{"compound": "Sr2LuPO6", "space_group": "Fm-3m, No. 225", "system": "starting from the R-3 structure", "method": "r2SCAN", "volume per atom [A^3/atom]": 11.7}
{"compound": "Na4AgCl5", "space_group": "R-3m", "method": "optPBE-vdW", "volume per atom [A^3/atom]": 22.5}
{"compound": "Hf2ZrIn9", "space_group": "Fmmm, No. 69", "method": "r2SCAN", "volume per atom [A^3/atom]": 22.2}
{"compound": "InCu5Sn2", "space_group": "Amm2, No. 38", "method": "PBEsol", "volume per atom [A^3/atom]": 15.8}